Simulation summary

| Crystal | System | Method | Remark | Shift of the vacuum level from the unmodified surface (against the potential deep in the slab) [eV] |
|---|---|---|---|---|
| rearranged bare monoclinic ZrO2(001) after adsorption of 8.4 HCl/nm² | 1.07 nm² cell | RPBE//r2SCAN+rVV10 | a rebuilt layer, which a real surface needn't reach | 1.02 |
| monolayer MoS2, after adsorbing 2.9 H per nm² | 1.40 nm² cell | HSE06//r2SCAN+rVV10 | a rebuilt layer, which a real surface needn't reach | -0.44 |